| compound | symmetry | theory | V/N [A^3/atom] |
|---|---|---|---|
| DyCo2Ge2 | I4/mmm | DFT (PBEsol) | 15 |
| monoclinic La12AgAu2Zn6Al3 | C2 | DFT (PBEsol) | 26 |
| trigonal Ni2AuInSb | P3m1 | DFT (r2SCAN) | 17 |
| tetragonal Ag2CdGeS4 | I-4 | DFT (PBEsol) | 22 |
| monoclinic Ag2B2SSe3 | C2 | hybrid DFT (HSE06) | 18 |
| hexagonal MnFe2Ni | P-6m2 | MEAM (force field) | 12 |
| orthorhombic YFe2AsP | Fmm2 | DFT (r2SCAN) | 15 |
| orthorhombic NiCu2Si | Fmmm | PET-OMat-S (machine-learned potential) | 11 |
| monoclinic SnGeSi4C4 | Cm | DFT (r2SCAN) | 13 |
| tetragonal Ti3Pd4Sb4 | I-42m | DFT (PBEsol) | 21 |
| trigonal KAsSeO6 | P312 | SevenNet-0 (machine-learned potential) | 14 |
| tetragonal SnS2 | I-42d | MS0 | 30 |
| rhombohedral Sb2SSe2 | R3m | PET-OMat-S+D3(BJ) (machine-learned potential) | 26 |
| monoclinic CaFeO2Br | C2/m | DFT (PBEsol) | 17 |
| trigonal BaLa2Cu | P-3m1 | PET-OMat-S (machine-learned potential) | 39 |
| Cu3Ru3NbIr | P3m1 | DFT (r2SCAN) | 14 |